First-principles data

Formula & Space group & Theory & Enthalpy of formation [eV per atom] & experimental value \\
\hline
tetragonal W₁₅Pd₃In₂ & P4/mmm & DFT-r2SCAN & -0.04 & - \\
monoclinic Tl₂WO₄ & C2 & DFT-PBE & -1.66 & Tl2WO4 (phase not stated): formation enthalpy = -1159 kJ/mol, or -1.716 eV/atom (298 K) \\
tetragonal RbMn₂PTe & I4mm & DFT-PBEsol & -0.38 & - \\
monoclinic CuGeO₃ & P2₁/c & DFT-r2SCAN & -1.32 & - \\
LiBiTe2 & P3m1 & r²SCAN+rVV10 & -0.58 & - \\
monoclinic NaCrBrCl₂ & Cc & r²SCAN+rVV10 & -1.55 & - \\
orthorhombic SrScO(BO₃) & Pnma & DFT-r2SCAN & -3.31 & - \\
cubic K₂TlReO₆ & Fm3̄m & DFT-r2SCAN & -1.61 & - \\
orthorhombic RbIF₈ & Amm2 & DFT (LDA) & -1.88 & - \\
rhombohedral Bi₃Mn₂Sb₃O₁₄ & R3̄m & r²SCAN+U & -1.70 & - \\
tetragonal Cs₂AgBiCl₆ & P4/mmm & HSEsol & -1.43 & - \\
AlSi2P5 & Cc & DFT-r2SCAN & -0.26 & - \\
rhombohedral YScO₃ & R3̄ & DFT-r2SCAN & -3.81 & - \\
rhombohedral SrHgO₂ & R3̄m & DFT-r2SCAN & -1.85 & - \\
GdCuPb & P63mc & DFT-r2SCAN & -0.48 & - \\
monoclinic Sc₂Sn₃I₈Br₄ & P2 & r²SCAN+rVV10 & -1.06 & - \\
tetragonal KAgF₄ & I4/mcm & DFT-HSE06 & -1.77 & - \\
orthorhombic La₆Sb₄Te₇ & Pmm2 & DFT-r2SCAN & -1.57 & - \\
hexagonal Lu₂(O₂)₃ & P6₃/mmc & DFT-r2SCAN & -1.82 & - \\
Cs2Sn4Se9 & P1 & r²SCAN+rVV10 & -0.68 & - \\
orthorhombic Tl₂CuF₄ & Cmce & r²SCAN+rVV10 & -1.93 & - \\
hexagonal Hf₃Ni₂CuAl₃ & P6̄2m & DFT-r2SCAN & -0.58 & - \\
rhombohedral K₄BeAs₂ & R3̄m & DFT-HSE06 & -0.47 & - \\
orthorhombic RbSbO₃ & Cmmm & r²SCAN+rVV10 & -1.73 & - \\
hexagonal ThIr₅ & P6/mmm & DFT-r2SCAN & -0.46 & - \\
cryolite-type Na₃TiF₆ & - & r²SCAN+U & -3.31 & - \\
cubic Th₆PbSnC₂ & Fm3̄m & DFT-r2SCAN & -0.41 & - \\
cubic KLi₃U₄O₁₂ & Im3̄ & r²SCAN+U & -3.14 & - \\
triclinic La₄Cu₃IrO₁₂ & P1̄ & DFT-r2SCAN & -2.29 & - \\
Li2SrCaF6 & R32 & DFT-HSE06 & -3.59 & - \\
triclinic Li₁₀Be₂O₇ & P1̄ & DFT-PBE & -2.00 & - \\
trigonal Ba₂Rh₄CdGa & P3̄m1 & r²SCAN+rVV10 & -0.30 & - \\